Computed values

At the B2GP-PLYP-D3(BJ)//ωB97X-D3(BJ) level, O⁺ fragment ion production via e⁻ + AsO(OH) → As(OH) + O⁺ + 2e⁻ in the gas phase (remark: not checked against measurements) shows a thermochemical threshold at 0 K of 19.25 eV.
According to r2SCAN, an O atom (bonded to 4 Zn; 3.04 Å from the defect) at an O vacancy holding one H (charge +1; as H on metal; the missing O was bonded to 2 Ga and 2 Zn; nearest metals Zn at 1.8 Å, Zn at 2.0 Å, Ga at 2.5 Å, Zn at 3.0 Å and Ga at 3.0 Å) in amorphous gallium zinc oxide with an atomic Ga:Zn ratio of 1:1 (remark: not checked against measurements; a learned potential made the glass; without the cell's charged background, about 0.2 eV higher per unit of positive charge; with the core hole its sign may differ) has an initial-state chemical shift of the O 1s binding energy from its mean in the defect-free film of -0.43 eV and an initial-state O 1s core-level binding energy shift relative to the same atom in the defect-free structure of -0.12 eV.
According to PBE0-D3(BJ), the gas-phase reaction ZrMe4 + HF → ZrMe3F + CH4 (remark: not checked against measurements) has an enthalpy of reaction at 298 K of -230.9 kJ mol⁻¹ and a ΔS of reaction at T = 298 K and p = 1 bar of 2 J/(mol K).
At the HSE06 level, Li on Mg's site next to a vacancy of O in MgO in Fm-3m (in its lowest form at each charge) (remark: not checked against measurements) shows a variation in defect formation energy with Fermi level at the top of the valence band, charge state +1, isotropic volume change of -1.5% of 38 meV, a variation in defect formation energy with Fermi level at the top of the valence band, charge state +1, isotropic volume change of +1.5% of -44 meV, a ΔEf at -2% biaxial strain in the (001) plane, lowest-energy defect orientation, q = +1, EF = E_VBM of 72 meV, a ΔEf at +2% biaxial strain in the (001) plane, lowest-energy defect orientation, q = +1, EF = E_VBM of -118 meV, an E_form(ε = -1%) − E_form(ε = 0), uniaxial σ ∥ [110], q = +1, EF = EV, lowest-energy orientation of 41 meV and an E_form(ε = +1%) − E_form(ε = 0), uniaxial σ ∥ [110], q = +1, EF = EV, lowest-energy orientation of 12 meV.
At the r2SCAN+rVV10//rev-vdW-DF2 level, SiH3OC(CH3)(CHC(CH3)(O))* → acac* + SiH3* on Co/Si-terminated CoSi2(110) (acac: acetylacetonate) (remark: the same calculation in rev-vdW-DF2 missed its lab check; a lower, chelated state may have been missed; it probably has a faster way to split) shows an ETS − EIS, with the adsorbed reactant as initial state of 0.92 eV.
According to LAK with a full core hole on r2SCAN geometries, an O atom (of a hydroxyl; neighbours In at 2.18 Å (which has 5 O), In at 2.23 Å (6 O), In at 2.52 Å (6 O); H at 0.970 Å; 0.97 Å from the defect) at interstitial H (charge +1; as a hydroxyl; nearest metals In at 2.6 Å, In at 2.6 Å, In at 2.8 Å, Ga at 3.3 Å and In at 3.3 Å) in a-InGaZnO4 (broadened by 1 eV, energy scale aligned to the experimental peak of ZnO) (remark: such values missed their lab check; a learned potential made the glass) has a X-ray absorption onset E_onset at the O K edge (0.25 Mb criterion) of 533.23 eV, an O K-edge absorption centroid position in the 528–548 eV window of 539.06 eV, an oxygen K-edge absorption peak energy (1st of 3 peaks) of 535.2 eV, an absorption peak position E_peak at the O K edge (peak 2 of 3) of 539.8 eV and an energy of the 3rd of 3 peaks in the O K-edge XAS spectrum of 546.5 eV.
At the PBEsol on HSE06 geometries level, the oxygen self-interstitial neighboring germanium on the silicon site in α-quartz SiO2 (charge +1, spin 1/2, about C1 symmetry, nucleus: Si with 4 O at 1.57 to 1.76 Å, 2.47 Å from the atom with the most spin) (remark: the isotropic part lacks core polarization) shows a ²⁹Si Fermi contact term of 8.55 MHz and an anisotropic HF interaction constant b for ²⁹Si (defined by A∥ = a + 2b) of -1.05 MHz.
According to transition-state theory on HSE06-D3(BJ)//r2SCAN+rVV10, the reaction Si-H* + Ru(chd)(CO)3 → Si-Ru(CO)3(chd·H)* (Ru(chd)(CO)3 = tricarbonyl(1,3-cyclohexadiene)ruthenium) on Si(100)-(2×1), with one H on each dimer atom (1.18 nm² cell, gas at 10 Pa) (remark: r2SCAN+rVV10 missed its lab check on sticking probabilities; the product can fall back, so it assumes a further step that takes 1 s; the saddle may be that of another motion; with estimated vibrations) has a log₁₀ of the net reaction rate per surface site (s⁻¹) at 150 °C, side reactions ignored of -8.6, a log₁₀ of the net reaction rate per surface site (s⁻¹) at 250 °C, side reactions ignored of -9.3, a log₁₀ of the net reaction rate per surface site (s⁻¹) at 350 °C, side reactions ignored of -10.0 and a log₁₀ of the net reaction rate per surface site (s⁻¹) at 450 °C, side reactions ignored of -10.4.
At the ωB97M-V//ωB97X-D3(BJ) level, the formation of In(CH2)(CH3)2 and CH4 from In(CH3)3 and CH3 via gas-phase abstraction (remark: this method missed its lab check on activation energies) shows an enthalpy of activation at 298 K (doublet pathway, from separated reactants) of 50.4 kJ mol⁻¹.
At the HSE06 level, an O atom (bonded to 1 H at 0.97 Å, 1 Zn at 2.14 Å and 2 In at 2.24 to 2.34 Å; bonded to the added H; 2.3 Å into the amorphous InGaZnO4 from the interface) at a Ga vacancy with added H (charge +1; spin moment 1 μB; 2.8 Å into the amorphous InGaZnO4 from the interface) in a stack of amorphous SiO2 on amorphous InGaZnO4 (remark: one small model of the interface; includes a wider rearrangement of the stack) shows a ground-state O partial charge from intrinsic atomic orbitals of -0.86 e.
At the ωB97M-V/C-PCM//B3LYP-D4 level, the aqueous cleavage of the Si-O bond of SiF2-O in the ring SiF2O(SiH2O)3 (a cluster model of SiO2) by HF (3 further explicit waters, etchant at 1 mol/L, associative path) (remark: this method missed its lab check) shows a free energy of the pre-reaction complex with respect to the isolated reactants at 25 °C of 28.9 kJ mol⁻¹, a ΔG_TS1 referenced to the separate reactants (Si–F bond making and H transfer, T = 25 °C) of 33.3 kJ mol⁻¹, a relative Gibbs energy of intermediate 1 (adduct, 25 °C, separated reactants = 0) of 20.9 kJ mol⁻¹, a relative free energy of TS2 at 25 °C (Si-O bond formation, separated reactants taken as zero) of 59.0 kJ mol⁻¹, a G_rel of intermediate 2 (adduct, 25 °C, reference: reactants at infinite separation) of 48.8 kJ mol⁻¹ and a G_rel of the 3rd intermediate (adduct, T = 25 °C, zero at isolated reactants) of 35.8 kJ mol⁻¹.
At the r2SCAN+rVV10//rev-vdW-DF2 level, the reaction Mo(N(CH3)2)4* → Mo(CH3NCH2)(N(CH3)2)3* + H* on Mo(110) precovered with 4.6 NH per nm² (slab cell with a surface area of 1.75 nm²) (remark: the same calculation in rev-vdW-DF2 missed its lab check on clean surfaces' barriers) shows an ETS − EIS, with the adsorbed reactant as initial state of 0.45 eV, an apparent activation energy relative to the gas-phase reactant of -2.72 eV and a ΔETS relative to the clean surface (gas-phase reference for both) of 1.25 eV.